DFT results

Compound & Space group & Case & Theory & Result \\
\hline
Ba$_{3}$Zn$_{2}$Ge$_{4}$ & - & (110) slab, about 8 Å thick (on the ordered crystal's own axes), with Cd for the outermost Zn & DFT (r2SCAN) & WF 2.81 eV \\
Gd3Ni3Al2Ga & Amm2 & - & DFT (PBEsol) & mean separation ⟨d⟩ between gallium and its 12 closest neighbors 2.900 angstrom \\